Formula  Symmetry  System  Method  IP [eV]
Bi4 Ge1 Sn1 Te8  No. 12  sheet, 1 ML  rev-vdW-DF2  5.16
3C-SiC  No. 216  (110) surface, film thickness: 15.4 Å, termination: H  rVV10  5.24
CuPt-ordered In0.5Al0.5P  No. 160  (11-20) surface, thickness t = 8.1 Å  DFT-PBEsol  5.55
Sb2 Sn1 Te4  No. 166  sheet, 2 ML  HSEsol  4.94